Simulation summary

HISS run on bixbyite In₂O₃, phosphorus replacing oxygen, net magnetization 1 μB (q = +2), 0 μB (q = +1) (remark: it has rearranged away from the named sites; one charge is never the lowest (negative U); the host also self-traps holes; such barriers missed their lab check, and real ones can be far lower) finished: Marcus-theory energy barrier to hole capture, initial charge +1 = 0.31 eV
r²SCAN run on monoclinic HfO₂ [P2₁/c], interstitial carbon atom, spin magnetic moments of 1 and 0 μB in charge states -1 and -2, respectively, metastable in charge state -1 (remark: one charge is never the lowest (negative U); the host also self-traps holes; such barriers missed their lab check, and real ones can be far lower) finished: Marcus-theory energy barrier to hole capture, initial charge -2 = 0.58 eV
DD-r2SCAN run on diamond-cubic Ge [Fd-3m], Rh on Ge's site, net spin 1 μB at charge 0 and 0 μB at charge -1 (remark: the carrier changes its orbital on the way; such barriers missed their lab check, and real ones can be far lower) finished: Marcus barrier for conduction-band electron capture by the 0 charge state = 0.01 eV, Marcus-theory energy barrier to hole capture, initial charge -1 = 0.14 eV
HISS run on alpha-Al₂O₃, bromine replacing oxygen, spin magnetic moments of 1 and 2 μB in charge states +4 and +3, respectively, metastable in charge state +3 (remark: it has rearranged away from the named sites; one charge is never the lowest (negative U); the spin is unsure; an unsure charge correction; such barriers missed their lab check, and real ones can be far lower) finished: Marcus barrier for conduction-band electron capture by the +4 charge state = 2.44 eV, classical hole capture barrier at charge +3 from the configuration coordinate diagram = 0.03 eV, Marcus-theory energy barrier to hole capture, initial charge +3 = 0.02 eV
HSE run on hexagonal GaN, interstitial fluorine atom, net magnetization 1 μB (q = 0), 0 μB (q = -1) (remark: one charge is never the lowest (negative U); from an extrapolated curve; such barriers missed their lab check, and real ones can be far lower) finished: Marcus barrier for conduction-band electron capture by the 0 charge state = 0.11 eV, classical hole capture barrier at charge -1 from the configuration coordinate diagram = 0.16 eV, Marcus-theory energy barrier to hole capture, initial charge -1 = 0.15 eV
HISS run on diamond cubic Si [Fd3̄m], complex formed by substitutional selenium and substitutional selenium, net magnetization 0 μB (q = +2), 1 μB (q = +1) (remark: such barriers missed their lab check, and real ones can be far lower) finished: Marcus barrier for conduction-band electron capture by the +2 charge state = 1.41 eV
r²SCAN run on diamond (C), substitutional aluminum, net magnetization 1 μB (q = 0), 0 μB (q = -1) (remark: the carrier changes its orbital on the way; such barriers missed their lab check, and real ones can be far lower) finished: Marcus-theory energy barrier to hole capture, initial charge -1 = 0.90 eV
DD-r2SCAN run on zinc blende SiGe, mercury replacing silicon, ordered compound, not a random alloy, M_tot(q = 0) = 2 μB, M_tot(q = -1) = 1 μB (remark: the spin is unsure; such barriers missed their lab check, and real ones can be far lower) finished: Marcus barrier for conduction-band electron capture by the 0 charge state = 1.33 eV, Marcus-theory energy barrier to hole capture, initial charge -1 = 0.18 eV
r²SCAN run on 4H-SiC [P63mc], interstitial Rh, net spin 2 μB at charge +1 and 1 μB at charge 0, in a metastable form at charge +1 (remark: a lower electronic state was found; the carrier changes its orbital on the way; such barriers missed their lab check, and real ones can be far lower) finished: Marcus-theory energy barrier to hole capture, initial charge 0 = 0.00 eV
HSE run on low quartz (SiO₂), complex formed by an oxygen monovacancy and a silicon monovacancy, spin magnetic moments of 0 and 1 μB in charge states +2 and +1, respectively, metastable in charge state +1 (remark: one charge is never the lowest (negative U); an unsure charge correction; the carrier changes its orbital on the way; such barriers missed their lab check, and real ones can be far lower) finished: Marcus barrier for conduction-band electron capture by the +2 charge state = 0.39 eV, classical hole capture barrier at charge +1 from the configuration coordinate diagram = 0.56 eV, Marcus-theory energy barrier to hole capture, initial charge +1 = 0.15 eV
DD-r2SCAN run on beta-Si₃N₄, antisite nitrogen on the silicon sublattice, net magnetization 1 μB (q = -4), 0 μB (q = -5) (remark: one charge is never the lowest (negative U); the same atoms are lower as another defect; an unsure charge correction; other motions may carry the capture; the carrier moves to other atoms on the way, and a lower barrier may exist; such barriers missed their lab check, and real ones can be far lower) finished: Marcus-theory energy barrier to hole capture, initial charge -5 = 2.50 eV
HSE run on monoclinic hafnium zirconium oxide (HfZrO₄) [Pc], cobalt replacing hafnium, spin magnetic moments of 2 and 3 μB in charge states +1 and 0, respectively, metastable in charge state 0 (remark: the same atoms are lower as another defect; the carrier changes its orbital on the way; a real capture probably passes through an excited state; such barriers missed their lab check, and real ones can be far lower) finished: Marcus barrier for conduction-band electron capture by the +1 charge state = 2.37 eV
r²SCAN run on monoclinic ZrO₂ [P2₁/c], ruthenium replacing zirconium, net magnetization 0 μB (q = -2), 1 μB (q = -3) (remark: a lower electronic state was found; one charge is never the lowest (negative U); one vibration describes it poorly; one charge would lose its carrier to a band; from an extrapolated curve; such barriers missed their lab check, and real ones can be far lower) finished: Marcus barrier for conduction-band electron capture by the -2 charge state = 0.54 eV
HSE run on monoclinic indium gallium zinc oxide (InGaZnO₄) [P2/m], technetium replacing gallium, ordered cation arrangement, net magnetization 3 μB (q = +1), 4 μB (q = 0) (remark: from an extrapolated curve; such barriers missed their lab check, and real ones can be far lower) finished: Marcus barrier for conduction-band electron capture by the +1 charge state = 0.19 eV, Marcus-theory energy barrier to hole capture, initial charge 0 = 0.36 eV
r²SCAN run on orthorhombic Si₂N₂O [Cmc2₁], oxygen monovacancy, net magnetization 0 μB (q = +2), 1 μB (q = +1) (remark: one charge is never the lowest (negative U); such barriers missed their lab check, and real ones can be far lower) finished: Marcus barrier for conduction-band electron capture by the +2 charge state = 0.98 eV, classical hole capture barrier at charge +1 from the configuration coordinate diagram = 0.15 eV, Marcus-theory energy barrier to hole capture, initial charge +1 = 0.15 eV
HSE run on CuAu-type InGaAs₂, iridium replacing gallium, net magnetization 0 μB (q = +2), 1 μB (q = +1) (remark: such barriers missed their lab check, and real ones can be far lower) finished: Marcus barrier for conduction-band electron capture by the +2 charge state = 0.30 eV, classical hole capture barrier at charge +1 from the configuration coordinate diagram = 0.02 eV, Marcus-theory energy barrier to hole capture, initial charge +1 = 0.02 eV
HISS run on beta-Ga2O3 [C2/m], Te on O's site, on the O site with 3 Ga neighbours at a mean 1.91 Å, net spin 0 μB at charge +6 and 1 μB at charge +5, in a metastable form at charge +6 (remark: it has rearranged away from the named sites; the same atoms are lower as another defect; one charge is never the lowest (negative U); an unsure charge correction; such barriers missed their lab check, and real ones can be far lower) finished: Marcus barrier for conduction-band electron capture by the +6 charge state = 0.15 eV